First-principles data

ZrMnP (Pnma), (010) surface, 3.6 Å film; PBEsol+DMFT; computed band gap 0.00 eV
monoclinic Sr2Pd2Bi3 (C2/m), (100) facet, 10.6-Å-thick slab; GGA-PBEsol; computed band gap 0.00 eV
Pd2Te2SeS (P21), (100) surface, 18.3 Å film; GGA-PBEsol; computed band gap 0.00 eV
ZrTi5Co4Si6 (Amm2); r²SCAN; computed band gap 0.00 eV
CrSi2-type niobium digermanide, (0001) facet, 6.8-Å-thick slab; HSE; computed band gap 0.00 eV [experiment: bulk NbGe2 (CrSi2 type, P6222): band gap 0 eV (metallic, no gap)]
orthorhombic boron monoselenide (BSe) (Fmm2), two-dimensional (2D) nanosheet, 3 monolayers; GW (G0W0 from r2SCAN); computed band gap 3.53 eV
rhombohedral YScCSe (R3m), (11-20) facet, 5.4-Å-thick slab; GW (G0W0 from r2SCAN); computed band gap 1.62 eV
PdAu2Cu2Zn2, (001)-cut slab, roughly 12 angstroms thick, using the ordered phase's crystallographic axes, outermost gold atoms replaced by silver; HSE; computed band gap 0.00 eV
tetragonal La8Zn (I4/mmm), (110) facet, 22.6-Å-thick slab; HSE; computed band gap 0.00 eV
Sr2SbBr, (001)-cut slab, film thickness ~10 Å, {100}-oriented with respect to the parent cubic axes, Bi in place of the outermost Sb; HSE; computed band gap 1.54 eV
trigonal Hf6CN2 (P-31m), (11-20) facet, 11.1-Å-thick slab; HSE; computed band gap 0.00 eV
La3Ir7Rh2 (R-3m); SG4; computed band gap 0.00 eV
rhombohedral CoPtF6 (R-3), (10-10) facet, 5.8-Å-thick slab; GGA-PBEsol; computed band gap 0.00 eV
orthorhombic Fr4RbBr5 (Immm), (010) facet, 10.9-Å-thick slab; r²SCAN; computed band gap 4.52 eV
orthorhombic Mg4La2PtPd (Amm2), (010) facet, 6.4-Å-thick slab; HSE; computed band gap 0.00 eV
tetragonal IrRhCoAl3 (P4mm), (110) facet, 8.3-Å-thick slab; HSEsol; computed band gap 0.00 eV
orthorhombic In2PAs (Pmn21), (100) facet, 4.2-Å-thick slab; HISS; computed band gap 2.51 eV
InGaSe2 (P4/mmm); HISS; computed band gap 0.00 eV
orthorhombic Cd8La2LiZn (Pmm2); vdW-DF2; computed band gap 0.00 eV
monoclinic GaAlInN3 (Cc); evGW@r2SCAN; computed band gap 2.76 eV
monoclinic strontium metatantalate (SrTa2O6) (C2/m), (010) facet, 5.8-Å-thick slab; HSEsol; computed band gap 5.45 eV [experiment: bulk SrTa2O6 (phase not stated): band gap 4.4 eV (powder)]
Y5AuTe4, (001)-cut slab, thickness ≈ 9 Å, indices referred to the ordered cell; GGA-PBEsol; computed band gap 0.00 eV
PbAl2O4 (Ama2); rMGGAC; computed band gap 4.50 eV
tetragonal Cu3InSe4 (I-42m), (100) facet, 5.6-Å-thick slab; HSE; computed band gap 1.27 eV
monoclinic GaAl3As2Sb2 (Pm); GGA-PBEsol; computed band gap 0.68 eV
orthorhombic TiRhSi (Pnma), (100) facet, 6.2-Å-thick slab; HSE; computed band gap 0.00 eV
cubic ZrBi (P213); r2SCAN+rVV10+SOC; computed band gap 0.00 eV
hexagonal Ag2PdSn (P-6m2), (11-20) facet, 9.0-Å-thick slab; r2SCAN+SOC; computed band gap 0.00 eV
tetragonal YZrCo2 (P4/mmm), (110) facet, 9.0-Å-thick slab; HSE12s; computed band gap 0.00 eV
hexagonal ScCr6Ge6 (P6/mmm); DFT-LDA; computed band gap 0.00 eV
antifluorite Mg2Ge (Fm-3m), (111) surface, 11.0 Å film; GGA-PBEsol; computed band gap 0.47 eV [experiment: bulk Mg2Ge (antifluorite, Fm-3m): band gap 0.54 eV (298 K, indirect)]
cubic zinc polonide (ZnPo) (F-43m), (110) facet, 15.5-Å-thick slab; HISS; computed band gap 1.41 eV